DFT results

When VTi$_{5}$CN$_{5}$ in P3m1 is calculated with SevenNet-0 (machine-learned potential), the formation enthalpy is -1.5 eV/atom.

When HgZn$_{2}$Ge$_{3}$As$_{6}$ in C2 is calculated with optPBE-vdW, the V/N is 25 Å3/atom.